Computed values

WC gives S substituting for F in LaInF6 [Fm-3m] (1 in 24) (remark: doubtful: it includes the strain energy of another functional's geometry) a substitutional energy of 4.78 eV.
r²SCAN gives the (0001) surface of CrRu3 [P63/mmc] (10.6 Å film) (remark: doubtful) an electronic density of states near the Fermi level (within about 0.2 eV) of 1.115 states/eV per atom, a degree of spin polarisation around EF of 12.37 % and a largest single-site spin moment (m_max) of 3.209 Bohr magnetons.